Within HSE06, a V_O–Cl complex near the SiO₂/polar GaN interface (0.7 Å into the amorphous SiO2 from interface 1, the Ga face, (0001), of GaN against SiO2) (remark: one site in one model; shallow levels aren't counted; includes a wider rearrangement of the stack) is found to have a stable charge with the Fermi level at the VBM of GaN of 1 e and a stable charge with the Fermi level at the CBM of GaN of -1 e.